DFT results

crystal; symmetry; system; method; remark; result; measured
TaNbCN; R3m; +3% biaxial strain in the (11-20) plane; LDA; -; "DOS within ~0.2 eV of EF 0.304 states/eV per atom; Fermi-surface average of vF 7.514 10⁵ m/s; strain-induced change in total energy 36.54 meV per atom; mean in-plane normal stress in the tension-positive convention 17.39 GPa"; -
cesium manganese oxide CsMn2O3; R-3m; -; r2SCAN; -; magnetic moment 1.32 μB per atom; -
indium gallium aluminum nitride In2Ga3Al3N8; Pm; under biaxial strain of -2% in the (001) plane; PBEsol; -; "orientationally averaged effective hole mass (harmonic average) 0.594 m₀; strain-induced change in total energy 11.56 meV per atom; mean in-plane normal stress in the tension-positive convention -7.800 GPa"; -
Al4P2AsSb; P-42m; uniaxially strained by -1.2% along [110]; GFN1-xTB (tight binding); without LO-TO splitting; ω_max(Γ) 399 1/cm; -
Ge2Sb2Te5; Cm; +2.4% strain along the [001] axis, no transverse cell relaxation; HSE06; -; calculated bandgap energy 0.00 eV; unstrained Ge2Sb2Te5 (hexagonal, P-3m1): optical gap 0.5 eV
ScFeBC; P4mm; -; LDA; doubtful: it includes the strain energy of another functional's geometry; E_form -0.27 eV/atom; -
lead calcium fluoride PbCaF4; R-3m; -; HSE06@PBE; -; calculated direct band gap 6.210 eV; -
EuGeSb2; P3m1; -; SevenNet-l3i5 (machine-learned potential); doubtful: it relaxed to a cell whose proportions differ from the given one's by over 8%; E_form -0.15 eV/atom; -